Formula & System & Method & Bader atomic charge of the reacting nitrogen atom in the transition-state structure [e] & Bader atomic charge of the reacting silicon atom in the transition-state structure [e] & Bader atomic charge of the reacting oxygen atom in the transition-state structure [e] & Bader atomic charge of the reacting hydrogen atom in the transition-state structure [e] \\
\hline
NH₂/NH-terminated β-Si₃N₄(0001) (6.0 and 6.0 nm⁻², respectively) & etch step (*N)2SiF2 + H2O(g) → (*N)SiF2(OH) + *NH (H2O breaking the Si-N back bond; once the site has reacted with 1 HF; the site also has a dative bond to *NH2), periodic surface cell, 1.50 nm² in area & r²SCAN+rVV10 & -2.24 & 3.28 & -1.37 & 0.57 \\